DFT results

Calculations on the transition state for diffusion of N into the Al-terminated Al3Ta(110) surface (the most weakly bound atom of an adsorbed layer of 4.3 N atoms/nm² (3 per cell), with the others left on the surface, between its most stable site up to 2.15 Å deep and that 2.15 to 5 Å deep) with rev-vdW-DF2 yield a ν⊥(N) (lower of two modes perpendicular to the path, fixed host) of 597 cm-1 and a N local vibrational mode (LVM) frequency, higher of two normal to the migration path, host frozen of 617 cm-1.
Calculations on the transition state for nitrogen diffusion into ferromagnetic cobalt(0001) (4.2 nitrogen atoms per square nanometre adsorbed (2 per cell), the most weakly bound one between its most stable site up to 2.15 Å deep and its most stable site 2.15 to 4.3 Å deep, the others staying on the surface) with rev-vdW-DF2 yield a ν⊥(N) (lower of two modes perpendicular to the path, fixed host) of 726 cm-1 and a N local vibrational mode (LVM) frequency, higher of two normal to the migration path, host frozen of 739 cm-1.
Calculations on an adsorbed N atom on the Rh(100) surface (nitrogen overlayer of 10.4 atoms/nm² (6 per cell), most loosely bound atom at its most stable binding site, others left adsorbed) with rev-vdW-DF2 (remark: metastable, as a structure with two adatoms bonded lies lower) yield a vibrational wavenumber of N in the frozen host (lowest of its three modes) of 445 cm-1, a second lowest of the three N normal-mode frequencies in a rigid host of 523 cm-1 and a frequency ν of the stiffest of the three localized N modes with the host held fixed of 532 cm-1.